MgY₃Ir₃Zn₂ intermetallic (Amm2, No. 38), (010) face, 6.1 Å film | HSE12s | vacuum work function: 3.1 eV